{"compound": "C10H18", "space_group": "No. 14", "method": "TM", "remark": "doubtful", "m_h* (harmonic average over directions) [m_e]": 3.086}
{"compound": "SnC2N2Se2", "space_group": "No. 2", "method": "MS1", "m_h* (harmonic average over directions) [m_e]": 0.638}
{"compound": "Sr3AsClBr2", "space_group": "P4/mmm", "system": "+1% biaxial strain in the (001) plane, other dimensions held", "method": "LAK", "m_h* (harmonic average over directions) [m_e]": 0.458, "strain energy E_s [meV/atom]": 1.643, "average in-plane stress (σ_xx + σ_yy)/2 (tensile > 0) [GPa]": 0.899}
{"compound": "InBi2SbTe6", "space_group": "No. 6", "method": "TASK", "m_h* (harmonic average over directions) [m_e]": 0.244}
{"compound": "Zn3Mg2S2Se3", "space_group": "No. 44", "system": "-1% isotropic strain within the (010) plane", "method": "PBEsol", "m_h* (harmonic average over directions) [m_e]": 0.462, "strain energy E_s [meV/atom]": 1.544, "average in-plane stress (σ_xx + σ_yy)/2 (tensile > 0) [GPa]": -1.105}
{"compound": "Zn2MgCl6", "space_group": "No. 12", "system": "-0.75% isotropic strain within the (001) plane", "method": "r2SCAN+rVV10", "remark": "doubtful", "m_h* (harmonic average over directions) [m_e]": 1.143}
{"compound": "PbCdMg2SeTe3", "space_group": "No. 6", "method": "EV93", "m_h* (harmonic average over directions) [m_e]": 0.699}
{"compound": "Cd6MgS7", "space_group": "No. 160", "method": "r2SCAN", "m_h* (harmonic average over directions) [m_e]": 0.488}
{"compound": "WO3", "space_group": "No. 221", "method": "LDA", "remark": "doubtful", "m_h* (harmonic average over directions) [m_e]": 1.670}
{"compound": "Al2TeS4", "space_group": "C2/m", "system": "+1.5% shear strain between [010] and [100]", "method": "LDA", "m_h* (harmonic average over directions) [m_e]": 0.994}
{"compound": "InCu5F8", "space_group": "No. 12", "method": "PBEsol", "remark": "doubtful: it relaxed to a cell whose proportions differ from the given one's by over 8%", "m_h* (harmonic average over directions) [m_e]": 5.482}
{"compound": "Cu2MnHfS4", "space_group": "I-42m", "system": "+1% biaxial strain in the (010) plane", "method": "r2SCAN", "m_h* (harmonic average over directions) [m_e]": 1.472, "largest on-site spin moment [Bohr magnetons]": 4.293, "strain energy E_s [meV/atom]": 1.368, "average in-plane stress (σ_xx + σ_yy)/2 (tensile > 0) [GPa]": 1.088}
{"compound": "InHOSe", "space_group": "No. 11", "method": "EV93", "remark": "doubtful", "m_h* (harmonic average over directions) [m_e]": 0.547}
{"compound": "ZnCsP", "space_group": "No. 187", "system": "-2.4% strain along [1-100], no Poisson relaxation", "method": "r2SCAN+D3(BJ)", "m_h* (harmonic average over directions) [m_e]": 0.279, "strain energy E_s [meV/atom]": 5.525, "uniaxial stress (tension positive) [GPa]": -2.696}
{"compound": "PbZnCdSe4", "space_group": "No. 82", "system": "in the unit cell of CdZnSnSe4", "method": "TPSS", "m_h* (harmonic average over directions) [m_e]": 0.168}
{"compound": "Na2SrBe2F8", "space_group": "R-3m", "system": "+2.4% shear strain between [11-20] and [1-100]", "method": "HSE06", "remark": "doubtful", "m_h* (harmonic average over directions) [m_e]": 5.017}
{"compound": "Ga2S2Te", "space_group": "No. 109", "system": "+0.5% uniaxial strain parallel to [100]", "method": "r2SCAN", "remark": "doubtful", "m_h* (harmonic average over directions) [m_e]": 1.718}
{"compound": "Cs6TeSO8F2", "space_group": "F-43m", "system": "-3% biaxial strain in the (111) plane", "method": "r2SCAN", "remark": "doubtful", "m_h* (harmonic average over directions) [m_e]": 3.416}
{"compound": "Zn2TlCsP2", "space_group": "No. 164", "method": "r2SCAN", "m_h* (harmonic average over directions) [m_e]": 0.225, "shear modulus (VRH average) [GPa]": 27.33, "VRH-averaged elastic modulus E [GPa]": 67.78, "elastic constant C11 [GPa]": 110.9, "elastic constant C12 [GPa]": 36.00}
{"compound": "Ga4B3N6P", "space_group": "No. 160", "method": "N12", "m_h* (harmonic average over directions) [m_e]": 0.408}
{"compound": "ZnCd3S3Se", "space_group": "No. 38", "method": "r2SCAN", "m_h* (harmonic average over directions) [m_e]": 0.352, "50th-percentile optical transition energy [eV]": 6.017}
{"compound": "8H-SiC", "space_group": "No. 186", "system": "-1.6% isotropic strain within the (11-20) plane", "method": "mBJ", "m_h* (harmonic average over directions) [m_e]": 0.597, "experiment": "unstrained SiC (4H, P63mc): hole mass = 1 m_e (density-of-states)"}
{"compound": "Zn4MgSSe4", "space_group": "No. 119", "method": "PBEsol", "m_h* (harmonic average over directions) [m_e]": 0.299, "shear modulus (VRH average) [GPa]": 25.21, "VRH-averaged elastic modulus E [GPa]": 66.80, "elastic constant C11 [GPa]": 106.1, "elastic constant C12 [GPa]": 31.41}
{"compound": "CrTlO2Cl2", "space_group": "No. 25", "system": "FM", "method": "r2SCAN+rVV10", "remark": "doubtful", "m_h* (harmonic average over directions) [m_e]": 1.181}
{"compound": "H3Se2", "space_group": "P1", "method": "r2SCAN+D3(BJ)", "remark": "doubtful", "m_h* (harmonic average over directions) [m_e]": 1.989}
{"compound": "Ga7InSe7S", "space_group": "No. 156", "system": "external pressure of 3 GPa", "method": "r2SCAN+D3(BJ)", "m_h* (harmonic average over directions) [m_e]": 0.281}
{"compound": "Zr2S3Se", "space_group": "No. 12", "method": "rev-vdW-DF2", "m_h* (harmonic average over directions) [m_e]": 0.318}
{"compound": "CH4N2S", "space_group": "P21/c", "system": "at 8 GPa", "method": "vdW-DF-C09", "remark": "doubtful", "m_h* (harmonic average over directions) [m_e]": 1.540}
{"compound": "O2ClF", "space_group": "No. 9", "method": "rev-vdW-DF2", "remark": "doubtful", "m_h* (harmonic average over directions) [m_e]": 4.316}
{"compound": "Mg3CdO4", "space_group": "No. 25", "method": "r2SCAN", "remark": "doubtful", "m_h* (harmonic average over directions) [m_e]": 2.299}
{"compound": "Cu2KRb3As2", "space_group": "No. 6", "method": "PBEsol", "remark": "doubtful", "m_h* (harmonic average over directions) [m_e]": 1.879}
{"compound": "C4H9PO4S", "space_group": "No. 7", "method": "LDA", "m_h* (harmonic average over directions) [m_e]": 1.682}